First-principles data

LuNbN2 (P63/mmc) by vdW-DF2 => computed gap between the highest occupied and lowest unoccupied levels 0.192 eV
tetragonal PdO (P42/mmc), neutral Li in an interstitial position (Li_i), 32-atom simulation cell by DFT (r2SCAN) => maximum host-atom displacement 0.138 Å
Al2Ga3InAs6 (P1), neutral As-site vacancy (V_As) (site 6 of 6), pure-element reservoirs, 24-atom supercell by PET-OMat-S (machine-learned potential) => E_f 3.3 eV
Pt3Fe (10-10) (P63/mmc), film thickness 9.5 Å by TASK => density of states within about 0.2 eV of the Fermi energy 0.728 states/eV per atom, spin polarisation of the electronic states near the Fermi level -44.86 %, largest atomic spin magnetic moment 3.652 μB
BaSc4Al5 (P4/mmm) by DFT (r2SCAN) => E_form -0.4 eV atom⁻¹
IrKCs2O6 (Fm-3m), S-for-O substitution (S_O), on 1 of 24 sublattice sites by DFT (r2SCAN) => average nearest-neighbor distance at the doped site 2.472 Å, relative change in volume per atom 4.609 %
GeS2 (P42/nmc), In substituting for Ge, 1 in 18 by HSE06+D3(BJ) (remark: doubtful: the k-mesh, or the interpolation on it, may be too coarse) => computed largest energy gap near the Fermi level 1.999 eV [experimental value: undoped GeS2 (amorphous): optical gap = 3.2 eV (298 K, approximate)]
GeSiC (I-4m2) by DFT (r2SCAN) => lattice constant a 3.382 Å, lattice constant c 14.66 Å, mass density 4.464 g/cc, nearest-neighbor distance averaged over all atoms 2.033 Å, shortest interatomic distance d_min 1.973 Å